Calculated properties

crystal	space group	system	method	remark	result	lab value
rhombohedral Mn2P2S3Se3	R3	(0001) in-plane biaxial strain of +1%	rev-vdW-DF2	-	out-of-plane strain ε⊥ for the (0001) orientation -0.553 %	-
rhombohedral IrAl	R-3m	-	LDA	-	N(E) within ~0.4 eV of EF 0.506 states/eV per atom	-
trigonal B2CS	P3m1	-	PBEsol	-	calculated Eg (direct) 3.656 eV	-
tetragonal NaNiNbO4	P4_322	-	PBE+U	-	calculated k-mesh bandgap (can be wider than the actual bandgap, values under 0.1 eV given as 0) 3.04 eV	-
TiTa3Co8	P-4m2	-	MACE-MPA-0 (machine-learned potential)	-	cell volume per atom 13 Å³ per atom	-
rhombohedral InAlO3	R3c	uniaxial strain ∥ [1-100]: +0.75%	PBEsol	-	electron band mass 0.28 m₀	-
orthorhombic ordered Hf0.25Ti0.75Si	Pmm2	-	PBE	-	cell volume per atom 15 Å³ per atom	-
Pd4VSi	Pmmn	-	MACE-MPA-0 (machine-learned potential)	not the ground state; without LO-TO splitting	ω_max(Γ) 282 cm^-1	-
cubic Cs2LiIrC6N6	Fm-3m	-	HSE06@PBE	-	calculated VBM–CBM gap 6.6 eV	-
cubic In2CO	Fd-3m	-	PBEsol+D3(BJ)	doubtful	N(E) within ~0.4 eV of EF 0.234 states/eV per atom	-
trigonal ordered InP0.5Sb0.5	P3m1	-	PET-MAD-S 1.6 (machine-learned potential)	-	lowest zone-center optical phonon frequency (negative if imaginary) 42.15 cm^-1	-
hexagonal FeTaP2I2	P-6m2	(0001)-plane biaxial strain: +1.6%, cell clamped out of plane	vdW-DF-cx	-	calculated VBM–CBM gap 0.0 eV	-
orthorhombic PdCd2Zn	Pmm2	-	MACE-MPA-0 (machine-learned potential)	-	formation energy -0.2 eV/atom	-
trigonal IrFe2Ni	P3m1	-	r²SCAN	-	net magnetization 1.7 μB per atom	-
Y4AsO4Cl	P2/m	-	r²SCAN	-	shortest Y–X distance (X in the first shell) 2.232 Å; maximum distance from Y to its first-shell neighbors 2.350 Å	-
cubic carbon	Fd-3m	-	PBE	without LO-TO splitting	ω_max(Γ) 1294 cm^-1	highest zone-centre phonon 1332 cm⁻¹ (diamond, single crystal, Raman)
tetragonal dinickel boride	I4/mcm	-	PET-OMat-S (machine-learned potential)	-	formation energy -0.3 eV/atom	formation enthalpy -63.8 kJ/mol (tetragonal, 298 K)
monoclinic NbTi3O8	C2/m	uniaxial strain ∥ [100]: -2.4%	revPBE	doubtful: the run may have ended in a false, metastable or unconverged electronic or spin state	net magnetization 0.0 μB per atom	-
rhombohedral InGaPSb	R3m	(0001) in-plane biaxial strain of +1.5%	r²SCAN	-	calculated VBM–CBM gap 0.3 eV	-
WMo	Cmmm	+0.5% uniaxial strain along [001]	EAM (force field)	-	elastic strain energy 0.450 meV atom⁻¹; σ_uniaxial (tensile > 0) 1.820 GPa	-
tetragonal InBP2	P-4m2	-	PBEsol	doubtful	N(E) within ~0.2 eV of EF 0.023 states/eV per atom	-
orthorhombic AlB5N6	Amm2	-	GFN1-xTB (tight binding)	doubtful: it relaxed to a cell whose proportions differ from the given one's by over 8%	directional harmonic mean hole mass ⟨1/mh*⟩⁻¹ 1.803 m₀	-
Hf2N2O	P21/m	-	r²SCAN	-	minimum pair distance r_min around Hf sites 1.988 Å	-
tetragonal Sc3GaAlN5	I4mm	-	MACE-MPA-0+D3(BJ) (machine-learned potential)	without LO-TO splitting	ω_max(Γ) 701 cm^-1	-